Simulation summary

We ran r²SCAN on a randomly mixed alloy of Nb$_{0.233}$Ni$_{0.767}$B (Cmcm) (remark: The cell didn't keep the structure that is given, since its atoms moved up to 1.1 Å from their sites, so its values are those of a distorted form) and found that its mean lengths of the given structures bonds (Nb–B) is 2.34 Å and its mean lengths of the given structures bonds (Ni–B) is 2.23 Å.
We ran r²SCAN on a randomly mixed alloy of SrHf$_{0.375}$Zr$_{0.625}$O$_3$ (I4/mcm) (remark: The cell didn't keep the structure that is given, since the atoms of one kind of site moved 0.36 Å together, so its values are those of a distorted form) and found that its mean lengths of the given structures bonds (Hf–O) is 2.08 Å and its mean lengths of the given structures bonds (Zr–O) is 2.10 Å.
When a randomly mixed alloy of Mg$_{2.833}$Sn$_{0.167}$N$_2$ (Ia-3) is calculated with r²SCAN (remark: The cell didn't keep the structure that is given, since the atoms of one kind of site moved 0.27 Å together, so its values are those of a distorted form), the mean lengths of the given structures bonds (Mg–N) is 2.15 Å and the mean lengths of the given structures bonds (Sn–N) is 2.32 Å.